Simulation summary

We ran PBEsol+D3(BJ) on PbCaAgNaCl6 (No. 146) (remark: doubtful: it includes the strain energy of another functional's geometry) and found that its Na2CaPbCl6–Ag2CaPbCl6 mixing energy (R3 endmembers as reference) is 2.896 meV atom⁻¹.